Computed values

CaPt2Cu3 (space group P6/mmm)
functional: DFT-r2SCAN
average Bader volume per Ca atom: 12.9 Å³
average Bader volume per Pt atom: 20.5 Å³
average Bader volume per Cu atom: 14.1 Å³

SrPt$_3$Ge (space group I4mm)
functional: DFT-r2SCAN
average Bader volume per Sr atom: 16.8 Å³
average Bader volume per Pt atom: 21.9 Å³
average Bader volume per Ge atom: 14.0 Å³

Zr$_4$MnIr$_3$ (space group I4/mmm)
functional: DFT-r2SCAN
average Bader volume per Zr atom: 13.4 Å³
average Bader volume per Mn atom: 15.6 Å³
average Bader volume per Ir atom: 25.1 Å³

Fe$_3$V(PO$_4$)$_6$ (space group R3)
functional: r2SCAN+U
average Bader volume per Fe atom: 7.2 Å³
average Bader volume per V atom: 6.1 Å³
average Bader volume per P atom: 2.8 Å³
average Bader volume per O atom: 15.9 Å³